ωB97M-V//r2SCAN+rVV10 predicts that bis(cyclopentadienyl)ruthenium adsorbed on a full inhibitor layer of butylphosphonic acid (bound by BuPO3H2 + OH* → PC4H10O3* + H2O; 3.4 per nm²) on amorphous SiO2 with 4.1 OH per nm² (1.45 nm² cell) (remark: not checked against measurements; one patch of a glass that a learned potential made; the slab has a lower form) has an energy change on adsorption of the intact molecule (negative if bound) of -0.92 eV.